DFT results

According to r2SCAN+rVV10, a Si atom (in C2H9N2Si; bonded to N and 2 C, and to O of the surface) of the adsorbed product of the step O-SiMe2(NMe2)* + N2H4 → O-SiMe2(NHNH2)* + HNMe2 (earlier: SiMe2(NMe2)2 binds at O-H and loses NMe2 as HNMe2) on low-cristobalite SiO2 (101) facet terminated by single silanols at 4.9/nm² (adsorbed at an areal density of 0.61/nm²) (remark: the product may have lower forms) has a bond length Si-N of 1.73 Å, a shortest bond length Si-C of 1.85 Å, a longest bond length Si-C of 1.86 Å, a bond length Si-O (to the surface) of 1.64 Å and a height above the adsorbate-free surface's top heavy atom of 1.6 Å.
According to r²SCAN, YCuIn (P-62m, No. 189) (crystal structure from r2SCAN) has a ballistic conductance per area (across the (0001) plane) of 0.575 ×10¹⁵ S/m², a ballistic conductance per area (across the (10-10) plane) of 0.235 ×10¹⁵ S/m², a ballistic conductance per area (across the (11-20) plane) of 0.234 ×10¹⁵ S/m² and a ballistic conductance per area (across the (10-11) plane) of 0.523 ×10¹⁵ S/m².
According to ωB97M-V//ωB97X-D3(BJ), the reactant complex of the gas-phase insertion TaBr5 + SiF2 → Ta(SiBrF2)Br4 (singlet) (remark: not checked against measurements) has an enthalpy at 298 K relative to the separated reactants of -41.8 kJ/mol.
At the ωB97M-V/SMD//B3LYP-D4 level, the aqueous oxidation of the Si-C bond of SiF3-CH3 (a cluster model of a low-k organosilicate) by H2O2 with F⁻ (+3 explicit H2O, [preassociated etchant] = 1 M, stepwise oxidation) (remark: this method missed its lab check) shows an electronic energy of the reactant complex relative to the separated reactants of -19.1 kJ/mol, an electronic energy of the first transition state relative to the separated reactants (Si-O forms and H transfer) of -6.9 kJ/mol, an electronic energy of the intermediate relative to the separated reactants (adduct) of -21.4 kJ/mol and an electronic energy of the product complex relative to the separated reactants of -408.3 kJ/mol.
According to r2SCAN+rVV10, initially clean Al(111) after adsorption of 14.5 S atoms per nm² (0.83 nm² surface cell) (remark: a rebuilt layer, which a real surface needn't reach) has a number of broken back bonds in the cell of 51.
At the scalar-relativistic r2SCAN level, an isolated pair of neutral As and Rb atoms (lowest electronic state found) shows an energy of the next electron configuration found above the lowest (2.8 Å apart) of 0.02 eV.
According to HSE06 at r2SCAN's lattice, a Si-for-N substitution in GaN (charge 0, Cs but nearly C3v symmetry, local vibrational mode: the highest of 3, mainly a stretch of Ga-Si, in a phonon gap) (remark: its lab check passed, but had no case like this) has a harmonic wavenumber of 509 cm-1.
According to RPBE//rev-vdW-DF2, SiFI adspecies on the Si termination of C54 TiSi2(111) (remark: the same calculation in rev-vdW-DF2 missed its lab check; some starts fell apart, so it may be short-lived) has a formation energy (against HF(g), SiH4(g), HI(g) and H2(g)) of -1.68 eV.
At the r²SCAN level, MoP (P-6m2) (WC-type structure, in tension along [2-1-10], other stresses relaxed) shows a volume change (at 1% tensile strain) of 0.5 %, a volume change (at 2.5% tensile strain) of 1.3 %, a volume change (at 5% tensile strain) of 2.5 %, a volume change (at 7.5% tensile strain) of 3.7 %, a volume change (at 10% tensile strain) of 4.7 % and a volume change (at 12.5% tensile strain) of 5.6 %.
According to HISS, an O vacancy filled by one H in amorphous In-Ga-Zn oxide, In:Ga:Zn atomic ratio 5:1:3 (remark: a learned potential made the glass; not checked against measurements; leaves out levels buried in the valence band; some of its traps are shallow in r2SCAN, and may ionise in a larger cell) has a standard deviation over sites of the filled Kohn-Sham defect level (charge -1) of 0.29 eV.
According to transition-state theory on HSE06-D3(BJ)//r2SCAN+rVV10, the reaction O-H* + HfCp2Cl2 → O-Hf(C5H5)2Cl* + HCl (HfCp2Cl2 = dichlorobis(cyclopentadienyl)hafnium) at a full inhibitor layer of acetylacetone (enol) (bound by Hacac + OH* → C5H7O2* + H2O; 3.3 per nm²), less one molecule per cell, on a-HfO2 with a surface OH coverage of 6.7 per nm² (in-plane cell area 1.19 nm², pressure of the gas 10 Pa) (remark: not checked against measurements; a higher saddle may lie on the way; from a constrained structure, not a true saddle; one patch of a glass that a learned potential made; the true top may be higher; with estimated vibrations) has a log10 of the rate constant of the reaction from the adsorbed state in s⁻¹ (250 °C) of -17.0.
At the TASK on r2SCAN geometries level, 4H-SiC (P63mc) with Ga on 2.78% of the C sites (1.3×10²¹ cm⁻³) (periodic array of neutral dopants, site beside 4 Si (hexagonal), at the undoped r2SCAN lattice, site symmetry 3m, no spin-orbit coupling) (remark: not checked against measurements; another form is close in energy, and other methods may prefer it; the valence band edge is ill-defined) shows a calculated mean energy of the third-lowest minority-spin impurity band in the gap (above the valence band edge) of 1.49 eV, a calculated bottom of the third-lowest minority-spin impurity band in the gap (above the valence band edge) of 1.12 eV, a calculated top of the third-lowest minority-spin impurity band in the gap (above the valence band edge) of 1.79 eV, a filling of the third-lowest minority-spin impurity band in the gap of 23 %, a share on Ga of the third-lowest minority-spin impurity band in the gap of 31 % and a share on Ga's neighbors of the third-lowest minority-spin impurity band in the gap of 25 %.
According to ωB97M-V//ωB97X-D3(BJ), gas-phase negative ion formation via e⁻ + SF3Br → SF3⁻ + Br (remark: not checked against measurements) has a thermochemical threshold energy at 0 K of -1.20 eV.
At the HSE06 ΔSCF level, an O atom (bonded to 3 Ga at 1.78 to 1.94 Å; 2.9 Å from the defect's centre; 1.3 Å into the β-Ga2O3 from the interface) at an O vacancy with added F (charge +1; 1.1 Å into the β-Ga2O3 from the interface) in a stack of non-crystalline Al2O3 on the (-201) plane of beta-phase Ga2O3 (remark: atoms' shifts narrowly missed their lab check; one small model of the interface; the glass has partly ordered) shows a core-level O 1s binding-energy shift (relative to the same atom without the defect) of 0.58 eV.
At the ωB97X-D3(BJ) level, the reactant complex of the gas-phase reaction Si(CH3)3(NHSi(CH3)3) + Si(OH)(OSiH3)3 → Si(CH3)3(OSi(OSiH3)3) + Si(CH3)3(NH2) (singlet; second reactant: a molecular model of a lone silanol; surface modeled: silica) shows an entropy at 298 K and 1 bar relative to the separated reactants of -222.0 J/(mol K) and a total Hirshfeld charge on the first reactant's atoms of 0.13 e.
At the PBEsol + Landauer transport level, Ta at the Σ5 (310)[001] symmetric tilt grain boundary in bcc Mo (sitting substitutionally on Mo positions, solute excess counted as 3.19 solute atoms per nm²) (remark: the same calculation in r2SCAN missed its lab check on pure metals' clean boundaries; the solute hardly binds there; the solute's site lies off the boundary plane; may not be converged) shows a specific resistance added to the clean boundary's of 0.079 fΩ m², a specific resistance of 0.716 fΩ m², a mean electron reflection probability of 47.6 % and a Landauer conductance per area of 0.6641 ×10¹⁵ S/m².
At the optB88-vdW//r2SCAN+rVV10 level, tetrakis(dimethylamido)hafnium adsorbed on a full inhibitor layer of N,N-dimethylaniline (bound by PhNMe2 → C8H10N* + ½ H2; 1.9 per nm²) on pristine Ru(0001) (1.57 nm² supercell) (remark: not checked against measurements) shows a molecular adsorption energy (negative if bound) of -1.05 eV.
According to ωB97M-V//PBE0-D3(BJ), the gas-phase reaction GaMe3(NH2Me) → GaMe3 + MeNH2 (remark: this method missed its lab check) has a bond dissociation enthalpy at 298 K of 77.5 kJ/mol, a Gibbs energy of reaction at 298 K and 1 bar of 30 kJ/mol, a Gibbs energy of reaction at 500 K and 1 bar of -1 kJ/mol and a Gibbs energy of reaction at 700 K and 1 bar of -32 kJ/mol.
At the binary-encounter-Bethe (BEB) theory on Hartree-Fock orbitals with an ωB97M-V threshold level, gaseous SnBr2I (name: dibromoiodotin) (remark: not checked against measurements) shows a total electron-impact ionization cross section at 10 eV of 0.162 Å², a total electron-impact ionization cross section at 12 eV of 0.992 Å², a total electron-impact ionization cross section at 15 eV of 4.05 Å², a total electron-impact ionization cross section at 20 eV of 8.50 Å², a total electron-impact ionization cross section at 30 eV of 13.4 Å² and a total electron-impact ionization cross section at 50 eV of 16.4 Å².
At the CCSD(T)//PBE0-D3(BJ) level, the gas-phase reaction Al(CH3CH(CH3)O)(CH3)2 → AlH(CH3)2 + CH3C(CH3)O (remark: the same calculation in ωB97M-V missed its lab check on main-group barriers; the saddle lies below the separated products) shows an activation enthalpy at 298 K (one step) of 141.9 kJ/mol.
According to r2SCAN-D4//ωB97X-D3(BJ), the gas-phase ion-pair formation e⁻ + YMe2 → YMe⁺ + CH3⁻ + e⁻ (remark: not checked against measurements) has a thermochemical threshold energy at 0 K of 8.56 eV.
According to PBEsol on r2SCAN+rVV10 geometries, Al in place of Hf paired with a vacancy of O at the 180° domain wall on (010) in polar orthorhombic (Pca21) HfO2 (with the tetragonal pattern reversed and the polar layers in register, which is locally Pbca, charge +1, defect at (0, 0, 0) and (-0.25, -0.25, 0.25) of the non-polar parent's cell, 3-fold O site, one defect per 53 Å² of wall, wall moving with oxygen crossing the cation plane) (remark: not checked against measurements; the wall slides freely from some places; a lower path may be missing; uncorrected for its images' field, which can attract the wall) has a highest overall climb for the wall to pass the defect (easier direction) of 0.994 eV and a highest overall climb for the wall to pass the defect (harder direction) of 0.995 eV.
According to PBEsol at r2SCAN's lattice, C on O's site next to Si on Hf's site in HfZrO4 (Pc) (polar orthorhombic phase, Hf and Zr in alternate (001) planes, charge +4, at a 4-fold site of O, C1 symmetry, local vibrational mode: the highest of 5, an asymmetric O-C-Si stretch) (remark: its lab check passed, but had no case like this) has a harmonic wavenumber of 1409 cm-1.
According to r2SCAN+rVV10, the band of the Mo-Cl stretch of Cl bonded to Mo (2 modes per cell) at the reacting site after the step O-H* + MoCl5 → O-MoCl4* + HCl on hydroxylated α-Al2O3(0001) with a bridging OH density of 15.3 nm⁻² (cell area 1.4 nm²) (remark: not checked against measurements; the product may have lower forms; less sure, as it couples to atoms that were held) has an infrared intensity (per cell, field normal to the surface) of 24 km/mol.
At the binary-encounter-Bethe (BEB) theory on Hartree-Fock orbitals with an ωB97M-V threshold level, gaseous SiMe(NMe2)3 (name: tris(dimethylamino)(methyl)silane) (remark: not checked against measurements) shows a total electron-impact ionization cross section at 50 eV of 26.9 Å², a total electron-impact ionization cross section at 70 eV of 28.7 Å², a total electron-impact ionization cross section at 100 eV of 28.1 Å², a total electron-impact ionization cross section at 200 eV of 22.3 Å², a total electron-impact ionization cross section at 500 eV of 13.1 Å² and a total electron-impact ionization cross section at 1000 eV of 7.94 Å².
According to r2SCAN + defect scattering theory, a Pt-for-Si substitution in CoSi (P213, No. 198) (remark: not checked against measurements; only the initial slope, as a whole at.% may add far less; may not be converged with the cell's size; it's magnetic in only some functionals) has a residual resistivity in the dilute limit of 796 μΩ cm per at.%.
At the r2SCAN+rVV10 level, the ligand transfer F* + AlCl(CH3)2 → Cl* + AlF(CH3)2, which hands Cl to a top Zr atom (originally bonded to 6 F) on (100)-oriented β-ZrF4 surface (1.54 nm² surface cell) shows a Cl-Zr distance at the transition state (a bond that the reaction forms) of 2.45 Å, a Al-F distance at the transition state (a bond that the reaction forms) of 1.81 Å, a Al-Cl distance at the transition state (a bond that the reaction breaks) of 2.70 Å, a F-Zr distance at the transition state (a bond that the reaction breaks) of 2.14 Å and a lower bound on the transition state's imaginary frequency of 116 cm-1.
At the ωB97M(2)//PBE0-D3(BJ) level, the gas-phase reaction AlH2(OtBu) → AlH2 + OtBu (remark: not checked against measurements) shows a bond dissociation enthalpy at 298 K of 492.7 kJ/mol.
At the r2SCAN+rVV10//rev-vdW-DF2 level, surface decomposition of SiHBr2* to SiBr2* + H* on the Si termination of NbSi2(10-12) (remark: not checked against measurements) shows a reaction energy (each species adsorbed separately) of -0.34 eV.
At the transition-state theory on ωB97M-V//r2SCAN+rVV10 level, the reaction [C2H5O]* + MoO2Cl2 → Cl* + [C2H5O]MoO2Cl at a full inhibitor layer of ethanol (bound by EtOH + OH* → C2H5O* + H2O; 4.1 per nm²), less one molecule per cell, on a-TiO2 with a surface OH coverage of 4.1 per nm² (in-plane cell area 1.46 nm², pressure of the gas 10 Pa) (remark: not checked against measurements; no saddle was found; one patch of a glass that a learned potential made; the products lie above the transition state; with estimated vibrations) shows a log10 of the reaction probability per collision (400 °C) of -0.1.
According to B3LYP-D4/C-PCM, the third transition state in the aqueous cleavage of the Si-O bond of Si(OSiH3)F2-OSiH3 (a cluster model of SiO2) by HF with H3PO4 (3 further explicit waters, etchant at 1 mol/L, its parts already together, associative path; at this point: Si-O breaks) has a Si-O distance (bond to the leaving group) of 2.198 Å and a magnitude of the imaginary frequency of 180 cm-1.
According to PBE0-D3(BJ)//ωB97X-D3(BJ), the gas-phase EI fragmentation TeOF + e⁻ → [TeO]⁺ + F + 2e⁻ (remark: not checked against measurements) has a thermochemical threshold energy at 0 K of 13.04 eV.